Simulation summary

r2SCAN+rVV10 run on film of MgSe2(100) [Pa-3] on TaON(11-1) [P2_1/c] finished: interfacial work of separation = 0.621 J m⁻², minimum interfacial distance = 2.12 Å, dipole-induced potential shift at the interface = 0.155 eV
r2SCAN+rVV10 run on film of V3B4(001) [Immm] on GaAs(110) [F-43m] (remark: this method failed a lab check: work of separation) finished: interfacial work of separation = 2.92 J m⁻²
r2SCAN+rVV10 run on film of SiSe2(010) [Ibam] on AgInS2(110) [I-42d] finished: interfacial work of separation = 0.178 J m⁻², minimum interfacial distance = 3.10 Å, dipole-induced potential shift at the interface = -0.531 eV
r2SCAN+rVV10 run on film of InGaO3(11-20) [P6_3/mmc] on Ge(110) [Fd-3m] finished: interfacial work of separation = 1.41 J m⁻², minimum interfacial distance = 1.84 Å, dipole-induced potential shift at the interface = -0.839 eV
r2SCAN+rVV10 run on film of MgF2(101) [P4_2/mnm] on FeF2(101) [P4_2/mnm] finished: interfacial work of separation = 1.69 J m⁻², minimum interfacial distance = 1.98 Å, dipole-induced potential shift at the interface = -0.111 eV
r2SCAN+rVV10 run on film of RbErO2(10-14) [R-3m] on CuGaS2(110) [I-42d] finished: interfacial work of separation = 0.746 J m⁻², minimum interfacial distance = 1.83 Å, dipole-induced potential shift at the interface = -2.23 eV
r2SCAN+rVV10 run on film of Bi2O2Se(103) [I4/mmm] on InGaZnO4(11-20) [R3m] finished: interfacial work of separation = 0.962 J m⁻², minimum interfacial distance = 1.93 Å, dipole-induced potential shift at the interface = -0.122 eV
r2SCAN+rVV10 run on film of BN(110) [F-43m] on HfO2(100) [P4_2/nmc], coincidence cell 4 finished: interfacial work of separation = 1.16 J m⁻², minimum interfacial distance = 1.46 Å, dipole-induced potential shift at the interface = 1.95 eV
r2SCAN+rVV10 run on F-43m BP(100) on I-42d CuInTe2(001), fit 2 finished: interfacial work of separation = 1.82 J m⁻², minimum interfacial distance = 2.21 Å, dipole-induced potential shift at the interface = 0.186 eV
r2SCAN+rVV10 run on film of Al(111) [Fm-3m] on Mg2PN3(100) [Cmc2_1], coincidence cell 2 (remark: this method failed a lab check: work of separation) finished: interfacial work of separation = 1.35 J m⁻²
r2SCAN+rVV10 run on P63/mmc Ta2GaC(0001) on P63/mmc CuS(0001) finished: interfacial work of separation = 4.23 J m⁻², minimum interfacial distance = 2.44 Å, V_CPD = 1.30 eV
r2SCAN+rVV10 run on Pm-3m ScPt(110) on Pmmn CuTe(001), fit 2 finished: interfacial work of separation = 1.20 J m⁻², minimum interfacial distance = 2.70 Å, V_CPD = -0.975 eV